First-principles data

- clean GaN(11-20), reaction AsH3(g) → AsH2* + H* (dissociative adsorption; AsH2 goes to the Ga atom and H to the N atom) at two bonded surface atoms (bare Ga and bare N), 1.14 nm² cell: r2SCAN+rVV10 (remark: charges from the smooth valence density) net charge on the reacting N atom from Bader analysis of the transition state -1.50 e, net charge on the reacting Ga atom from Bader analysis of the transition state 1.54 e, net charge on the reacting As atom from Bader analysis of the transition state 0.31 e, net charge on the reacting H atom from Bader analysis of the transition state 0.17 e